Calculated properties

compound	space group	system	theory	remark	result
Bi1 Ni1 Se1 (001) surface	P213	12.3 Å film	HSE	doubtful: it includes the strain energy of another functional's geometry	surface energy γ 0.45 J/m^2
Cu1 Ni3 Sb4 Sr2	C222	Ni-site Co (Co_Ni) (5-fold site), 1 in 9	HSE	-	electronic density of states near the Fermi level (within about 0.4 eV) 0.395 states/eV per atom